Calculated properties

Q: What does r²SCAN give for an O atom (bonded to 2 In, 1 Ga and 1 Zn; 3.68 Å from the defect) at an O vacancy (charge +2; the missing O was bonded to 1 In and 2 Ga; nearest metals Ga at 1.6 Å, Ga at 2.1 Å, In at 2.3 Å, In at 3.3 Å and Zn at 3.6 Å) in melt-quenched amorphous InGaZnO₄ (quench rate 270 K/ps) (remark: not checked against measurements; a learned potential made the glass; includes a lasting rearrangement of the glass; without the cell's charged background, about 0.2 eV higher per unit of positive charge; with the core hole its sign may differ)?
A: The initial-state O 1s binding energy relative to the average for oxygen in the defect-free film is -0.30 eV and the initial-state contribution to the O 1s binding energy shift, referenced to the same atom with no defect present is -0.36 eV.